Simulation summary

| crystal | case | method | remark | result |
|---|---|---|---|---|
| Ga2O3 (amorphous) | Ga atom (bonded to 4 O; 3.64 Å from the defect) at an O vacancy (charge 0; the missing O was bonded to 2 Ga; nearest metals Ga at 1.4 Å, Ga at 1.6 Å, Ga at 2.7 Å, Ga at 3.6 Å and Ga at 3.6 Å) | r2SCAN | such values missed their lab check; a learned potential made the glass | ⁷¹Ga quadrupolar coupling constant C_Q 20.6 MHz; quadrupole asymmetry parameter η 0.76 |
| amorphous gallium zinc oxide with an atomic Ga:Zn ratio of 2:1 | Ga atom (bonded to 4 O and 1 H; to 4 O without the defect; 1.81 Å from the defect) at an O vacancy holding one H (charge +1; as H on metal; the missing O was bonded to 3 Ga; nearest metals Ga at 1.8 Å, Ga at 1.9 Å, Ga at 2.8 Å, Ga at 3.5 Å and Ga at 3.7 Å) | HSE06 on r2SCAN geometries | such values missed their lab check; a learned potential made the glass; includes a lasting rearrangement of the glass | ⁷¹Ga quadrupolar coupling constant C_Q -29.7 MHz |
| a-In–Ga–Zn–O with cation ratio In:Ga:Zn = 1:1:2 | Ga atom (bonded to 4 O; 2.43 Å from the defect) at interstitial H (charge -1; as H on metal; nearest metals Ga at 1.7 Å, Zn at 1.8 Å, Zn at 2.3 Å, Ga at 2.4 Å and Ga at 3.5 Å) | LAK on r2SCAN geometries | such values missed their lab check; a learned potential made the glass; usually not the lowest form at this charge | ⁷¹Ga quadrupolar coupling constant C_Q 16.5 MHz |
| amorphous In-Ga oxide (In:Ga = 1:5) | Ga atom (bonded to 4 O; to 5 O without the defect; 2.47 Å from the defect) at an O vacancy holding one H (charge +1; as H on metal; the missing O was bonded to 4 Ga; nearest metals Ga at 1.9 Å, Ga at 2.1 Å, Ga at 2.5 Å, Ga at 2.7 Å and Ga at 3.0 Å) | HSE06 on r2SCAN geometries | such values missed their lab check; a learned potential made the glass; the structure isn't a minimum in HSE06; includes a lasting rearrangement of the glass | ⁷¹Ga quadrupolar coupling constant C_Q 11.9 MHz |
| a-In–Ga–Zn–O with cation ratio In:Ga:Zn = 3:2:1 | Ga atom (bonded to 4 O; 3.90 Å from the defect) at an O vacancy (charge +2; the missing O was bonded to 2 In, 1 Ga and 1 Zn; nearest metals In at 2.3 Å, In at 2.3 Å, Ga at 2.3 Å, Zn at 2.4 Å and Ga at 3.6 Å) | HSE06 on r2SCAN geometries | such values missed their lab check; a learned potential made the glass; includes a lasting rearrangement of the glass | ⁷¹Ga quadrupolar coupling constant C_Q 20.0 MHz |
| amorphous In-Ga oxide (In:Ga = 1:1) | Ga atom (bonded to 4 O at 1.83 to 1.95 Å), defect-free, quenched sample 5 | HSE06 on r2SCAN geometries | such values missed their lab check; a learned potential made the glass | ⁷¹Ga quadrupolar coupling constant C_Q -27.2 MHz |
| amorphous indium gallium oxide with an atomic In:Ga ratio of 1:2 | Ga atom (bonded to 4 O at 1.82 to 1.92 Å), pristine structure from quench run 8 | r2SCAN | such values missed their lab check; a learned potential made the glass | ⁷¹Ga quadrupolar coupling constant C_Q -14.8 MHz; quadrupole asymmetry parameter η 0.48 |
| a-In–Ga–Zn–O with cation ratio In:Ga:Zn = 1:2:1 | Ga atom (bonded to 4 O; 3.77 Å from the defect) at an O vacancy (charge 0; the missing O was bonded to 2 In and 1 Ga; nearest metals Zn at 1.5 Å, Ga at 1.8 Å, In at 2.2 Å, In at 2.4 Å and In at 3.7 Å) | HSE06 on r2SCAN geometries | such values missed their lab check; a learned potential made the glass; the sign means little, as η is near 1 | ⁷¹Ga quadrupolar coupling constant C_Q -11.1 MHz |
| a-In–Ga–Zn–O with cation ratio In:Ga:Zn = 1:4:1 | Ga atom (bonded to 4 O at 1.80 to 1.88 Å), pristine structure from quench run 5 | r2SCAN | such values missed their lab check; a learned potential made the glass | ⁷¹Ga quadrupolar coupling constant C_Q -16.9 MHz; quadrupole asymmetry parameter η 0.30 |
| amorphous gallium zinc oxide with an atomic Ga:Zn ratio of 5:1 | Ga atom (with a share of the trapped electrons; neighbours O at 1.92, 1.93 and 1.96 Å; nearest metal Ga at 2.39 Å; 3.39 Å from the defect) at interstitial H (charge -1; as a hydroxyl; nearest metals Ga at 2.5 Å, Ga at 2.5 Å, Ga at 2.5 Å, Zn at 2.6 Å and Ga at 3.2 Å) | LAK on r2SCAN geometries | such values missed their lab check; a learned potential made the glass; metals trap two of the electrons | ⁷¹Ga quadrupolar coupling constant C_Q -32.3 MHz; quadrupole asymmetry parameter η 0.16 |
| a-In–Ga–Zn–O with cation ratio In:Ga:Zn = 4:2:3 | Ga atom (neighbours O at 1.84 and 1.88 Å; H at 1.56 and 1.67 Å; nearest metal Zn at 2.93 Å; 1.55 Å from the defect) at an O vacancy holding two H (charge 0; as two H on metals; the missing O was bonded to 1 In, 1 Ga and 2 Zn; nearest metals Ga at 1.6 Å, Zn at 1.9 Å, In at 2.5 Å, Zn at 2.7 Å and Zn at 3.4 Å) | HSE06 on r2SCAN geometries | such values missed their lab check; a learned potential made the glass | ⁷¹Ga quadrupolar coupling constant C_Q -22.2 MHz; quadrupole asymmetry parameter η 0.08 |
| a-In–Ga–Zn–O with cation ratio In:Ga:Zn = 2:3:1 | Ga atom (bonded to 4 O at 1.83 to 1.93 Å) (the lower in coupling of 2 such), pristine structure from quench run 4 | HSE06 on r2SCAN geometries | such values missed their lab check; a learned potential made the glass; the sign means little, as η is near 1 | ⁷¹Ga quadrupolar coupling constant C_Q -15.5 MHz |